Simulation summary

Ca6Au2NS (P21/c)
functional: r²SCAN+rVV10
calculated fundamental gap including spin–orbit effects: 0.00 eV

NiTi3Te6 (R-3)
functional: r2SCAN meta-GGA
calculated fundamental gap including spin–orbit effects: 0.00 eV

orthorhombic BaIrIn$_{4}$ intermetallic (Pmma)
functional: r2SCAN meta-GGA
calculated fundamental gap including spin–orbit effects: 0.00 eV

Ca4Ti4GeSi3O20 (P1)
functional: HSE06 hybrid DFT
calculated fundamental gap including spin–orbit effects: 4.60 eV